Computed values

With r2SCAN+rVV10, we obtain for Zn$_{2}$AuGaTe$_{4}$ (I$\bar{4}$2m) a conduction-band density-of-states effective mass of 0.073 m₀, a conduction band effective density of states N$_{c}$ at 300 K of 4.9e+17 cm^-3, an E$_{CB2}$ − E$_{CB1}$ of 1.20 eV, a hole effective mass m$_{p}$* of 0.48 m₀, an effective hole mass for density of states calculations of 1.4 m₀ and a valence-band effective DOS at 300 K of 4.2e+19 cm^-3.

With DFT-r2SCAN, we obtain for Al6(BO3)5F3 (P63/m) a conduction-band density-of-states effective mass of 0.61 m₀, a conduction band effective density of states N$_{c}$ at 300 K of 1.2e+19 cm^-3, an E$_{CB2}$ − E$_{CB1}$ of 0.57 eV, a hole effective mass m$_{p}$* of 6.7 m₀, an effective hole mass for density of states calculations of 9.6 m₀ and a valence-band effective DOS at 300 K of 7.4e+20 cm^-3.

Calculations on Rb$_{3}$NiH$_{5}$ (P4/mbm) with DFT-r2SCAN yield a conduction-band density-of-states effective mass of 3.3 m₀, a conduction band effective density of states N$_{c}$ at 300 K of 1.5e+20 cm^-3, an E$_{CB2}$ − E$_{CB1}$ of 0.00 eV, a hole effective mass m$_{p}$* of 20 m₀, an effective hole mass for density of states calculations of 19 m₀ and a valence-band effective DOS at 300 K of 2e+21 cm^-3.

Calculations on Cs$_{2}$LiNiF$_{6}$ (C2/m) with r2SCAN+U yield a conduction-band density-of-states effective mass of 12 m₀, a conduction band effective density of states N$_{c}$ at 300 K of 1.1e+21 cm^-3, a separation between E$_{c}$↑ and E$_{c}$↓ of 1.39 eV, a hole effective mass m$_{p}$* of 24 m₀, an effective hole mass for density of states calculations of 11 m₀ and a valence-band effective DOS at 300 K of 9.2e+20 cm^-3.

Calculations on CsRb$_{2}$MgF$_{5}$ (Immm) with DFT-r2SCAN yield a conduction-band density-of-states effective mass of 0.57 m₀, a conduction band effective density of states N$_{c}$ at 300 K of 1.1e+19 cm^-3, an E$_{CB2}$ − E$_{CB1}$ of 1.80 eV, a hole effective mass m$_{p}$* of 10 m₀, an effective hole mass for density of states calculations of 20 m₀ and a valence-band effective DOS at 300 K of 2.3e+21 cm^-3.

Calculations on Zn(NH$_{3}$)CO$_{3}$ (Pna2$_{1}$) with r2SCAN+rVV10 yield a conduction-band density-of-states effective mass of 0.61 m₀, a conduction band effective density of states N$_{c}$ at 300 K of 1.2e+19 cm^-3, an E$_{CB2}$ − E$_{CB1}$ of 1.51 eV, a hole effective mass m$_{p}$* of 4.8 m₀, an effective hole mass for density of states calculations of 4.4 m₀ and a valence-band effective DOS at 300 K of 2.3e+20 cm^-3.

Calculations on VO2(IO3) (Cc) with r2SCAN+rVV10 yield a conduction-band density-of-states effective mass of 6.4 m₀, a conduction band effective density of states N$_{c}$ at 300 K of 4e+20 cm^-3, an E$_{CB2}$ − E$_{CB1}$ of 0.86 eV, a hole effective mass m$_{p}$* of 3.5 m₀, an effective hole mass for density of states calculations of 8.8 m₀ and a valence-band effective DOS at 300 K of 6.5e+20 cm^-3.

Calculations on SrCeN$_{2}$ (R$\bar{3}$m) with DFT-r2SCAN yield a conduction-band density-of-states effective mass of 9.4 m₀, a conduction band effective density of states N$_{c}$ at 300 K of 7.3e+20 cm^-3, an E$_{CB2}$ − E$_{CB1}$ of 0.23 eV, a hole effective mass m$_{p}$* of 1.1 m₀, an effective hole mass for density of states calculations of 3.7 m₀ and a valence-band effective DOS at 300 K of 1.8e+20 cm^-3.